The (Be$_{Ga}$–As$_{Ga}$) defect complex in zinc-blende GaAs [F$\bar{4}$3m, no. 216] (charge -1, atom: As with 4 As at 2.57 to 2.64 Å, part of the defect) was studied in r2SCAN, where its ground-state partial charge on arsenic from Bader analysis equals 0.21 e and its defect-induced change in the Bader charge on arsenic equals 0.88 e.